Ba1 Co1 Ga2 Mg1 in P4/mmm, no. 123 by MACE-MPA-0 (machine-learned potential) → B_0 57 GPa
Cr2Co2SiGe in P-6m2, 1 + 1 superlattice by PET-OMat-S (machine-learned potential) → B_0 193 GPa
Mo1 Ni4 V1 in Pmmn, no. 59, 2/2 superlattice by DFT-PBEsol → B_0 249 GPa
Cd1 Cs1 Mg1 Rb1 Sb2 in Pmm2, no. 25, 1/1 superlattice by DFT-PBEsol → B_0 20 GPa
Al1 Re2 V2 W1 in Pm, no. 6, 2/2 superlattice by MACE-MPA-0 (machine-learned potential) → B_0 251 GPa
TiMnCo4Sn2 in P4/mmm, 1 + 1 superlattice by DFT-r2SCAN → B_0 172 GPa
Ge1 Hf6 N2 Sn1 in Amm2, no. 38, 1/1 superlattice by PET-OMat-S (machine-learned potential) → B_0 151 GPa
BaSrCa4SeTe5 in Cm, 1 + 1 superlattice by PET-OMAD-S+D3(BJ) (machine-learned potential) → B_0 42 GPa
B2 Ti1 V1 in P2_1/c, no. 14, 2/2 superlattice by MACE-MPA-0 (machine-learned potential) → B_0 247 GPa
ordered Zn0.5Cd0.5As2 in P222_1, no. 17, 2/2 superlattice by DFT-PBEsol → B_0 50 GPa
Co2 Ge1 Si1 Ti2 in Pmc2_1, no. 26, 4/4 superlattice by PET-OMat-S (machine-learned potential) → B_0 166 GPa
ordered PdAl0.5Ga0.5 in P4/mmm, no. 123, 3/3 superlattice by PET-OMat-S (machine-learned potential) → B_0 136 GPa
B2 C2 Li1 Na1 in P-6m2, no. 187, 2/2 superlattice by SevenNet-l3i5 (machine-learned potential) → B_0 140 GPa
Se4 W1 Zr1 in R3m, no. 160, 1/1 superlattice by GFN1-xTB (tight binding) (remark: doubtful: it relaxed to a cell whose proportions differ from the given one's by over 8%) → B_0 50 GPa
Hf2CoPt in P21/m by MACE-MPA-0 (machine-learned potential) → B_0 165 GPa
body-centered cubic molybdenum by DFT-PBEsol → B_0 280 GPa [experiment: bulk modulus = 272.5 GPa (300 K)]